First-principles data

Q: What does RPA@r2SCAN give for As1 Sb1 Sc2 in R-3m?
A: The E − E(P4/mmm ordering) is -51.63 meV atom⁻¹.

Task: estimate the MACE-MPA-0 (machine-learned potential) result for Mn3Co4Ga in Cmmm.
Answer: E − E(P4/mmm ordering) 16.03 meV atom⁻¹